| Compound | Symmetry | Theory | Calculated widest gap near the Fermi level [eV] | Calculated gap between filled and empty levels [eV] |
|---|---|---|---|---|
| Hf2CN4 | P-3m1 | AM05 | 2.479 | 2.479 |